First-principles data

DFT (r2SCAN) run on NbAuGa2 (space group P4/mmm) finished: interband imaginary permittivity ε″ at 0.5 eV = 28, interband imaginary permittivity ε″ at 0.75 eV = 17, interband imaginary permittivity ε″ at 1 eV = 17, interband imaginary permittivity ε″ at 1.25 eV = 14, interband imaginary permittivity ε″ at 1.5 eV = 16, interband imaginary permittivity ε″ at 2 eV = 17
DFT (r2SCAN) run on AcURu2 (space group R-3m) finished: interband imaginary permittivity ε″ at 0.5 eV = 32, interband imaginary permittivity ε″ at 0.75 eV = 35, interband imaginary permittivity ε″ at 1 eV = 37, interband imaginary permittivity ε″ at 1.25 eV = 36, interband imaginary permittivity ε″ at 1.5 eV = 33, interband imaginary permittivity ε″ at 2 eV = 31
DFT (r2SCAN) run on CaAg3Ge2 (space group Immm) finished: interband imaginary permittivity ε″ at 0.5 eV = 75, interband imaginary permittivity ε″ at 0.75 eV = 33, interband imaginary permittivity ε″ at 1 eV = 18, interband imaginary permittivity ε″ at 1.25 eV = 15, interband imaginary permittivity ε″ at 1.5 eV = 11, interband imaginary permittivity ε″ at 2 eV = 13
DFT (r2SCAN) run on Ta3Al (space group Pm-3n) finished: interband imaginary permittivity ε″ at 3 eV = 15, interband imaginary permittivity ε″ at 5 eV = 9.6